Calculated properties

Calculations on YGaN$_{2}$ [P3m1] with LDA yield a lowest zone-centre optic mode frequency (negative when imaginary) of 120.0 cm-1.
Calculations on ilmenite cadmium titanium oxide with LDA (remark: doubtful) yield a directional harmonic mean hole mass ⟨1/m$_{h}$*⟩⁻¹ of 1.364 m₀.